Simulation summary

[LAK on r²SCAN geometries] amorphous indium gallium zinc oxide with an atomic ratio of In:Ga:Zn = 1:1:2, O atom (bonded to 1 In, 1 Ga and 1 Zn at 1.82 to 2.08 Å), defect-free, melt-quenched sample 1 (remark: such values missed their lab check; a learned potential made the glass): ¹⁷O QCC (C_Q) = 4.55 MHz